Simulation summary

Q: What does r2SCAN+rVV10 shifted to the HSE06 gap give for Se4Tl2Zn (#82)?
A: The static refractive index n(0) is 3.10, the ion-clamped dielectric constant is 9.63, the index of refraction at 589 nm is 3.69, the optical birefringence (λ → ∞) is 0.163, the Δn(589 nm) is 0.270 and the E_onset (direct absorption, α = 1/μm) is 1.04 eV.

Q: What does r2SCAN+SOC give for InTe3YZn (#62)?
A: The spin-orbit-induced spin splitting in the valence band is 0.00 meV, the valence-band linear Rashba/Dresselhaus spin-splitting coefficient is 0.00 eV Å, the conduction-band spin splitting Δ_c is 0.00 meV and the conduction-band spin-splitting coefficient α is 0.00 eV Å.

Q: What does r²SCAN give for Au3Ca2Sb (#25)?
A: The Im ε_inter at ħω = 3 eV is 11 and the Im ε_inter at ħω = 5 eV is 5.9.

Q: What does r²SCAN give for AuInLa6 (#139)?
A: The electronic density of states at the Fermi level N(E_F) is 1.03 per eV per atom.

Task: estimate the r²SCAN result for Rh4Zn3As (P4/mmm).
Answer: ρ × λ (worst axis) 21.9 ×10⁻¹⁶ Ω m²

Q: What does r²SCAN give for La6InSn (P4/mmm)?
A: The magnetisation μ_0M is 0.066 T and the spin polarisation P(E_F) is 3 %.

Task: estimate the r²SCAN result for barium metaniobate (BaNb2O6) (#83).
Answer: ΔE(VB1–VB2) 0.00 eV

Task: estimate the r2SCAN+rVV10 shifted to the HSE06 gap result for AgBrSSr (#166).
Answer: E_onset (direct absorption, α = 1/μm) 2.79 eV, calculated offset of the absorption onset above the band gap 0.04 eV, E_onset (direct absorption, α = 10/μm) 4.11 eV, direct optical absorption coefficient α at λ = 589 nm 0.00 per μm and ideal PCE at 0.5 μm absorber thickness (direct transitions only) 7.1 %

Q: What does r2SCAN+rVV10 give for C10H8O5 (P-1)?
A: The minimum hydrogen–oxygen bond distance d_min is 0.97 Å, the minimum carbon–hydrogen bond distance d_min is 1.06 Å, the NN C–C separation is 1.21 Å and the minimum carbon–oxygen bond distance d_min is 1.23 Å.

Q: What does r²SCAN give for B2K3O6Sm (#62)?
A: The ΔE(VB1–VB2) is 0.00 eV.

Q: What does r2SCAN+U give for CuZnGe2O6 (C2/c)?
A: The total magnetic moment per atom is 0.00 μB per atom.

Q: What does r²SCAN give for PdSb5Ti10 (#97)?
A: The electronic density of states at the Fermi level N(E_F) is 0.60 per eV per atom.

Task: estimate the r²SCAN result for PdSSn (#29).
Answer: CBM effective mass 0.19 m_0

Q: What does r²SCAN give for Rb2Hf6O13 (C2/m)?
A: The avg. Bader charge (Rb) is 0.87 e, the avg. Bader charge (Hf) is 2.68 e and the avg. Bader charge (O) is -1.37 e.

Q: What does r²SCAN give for BNbNi (#63)?
A: The Im ε_inter at ħω = 3 eV is 22 and the Im ε_inter at ħω = 5 eV is 9.8.

Task: estimate the r²SCAN result for C4OTi5 (#12).
Answer: avg. Bader charge (Ti) 1.80 e, avg. Bader charge (C) -1.89 e and avg. Bader charge (O) -1.42 e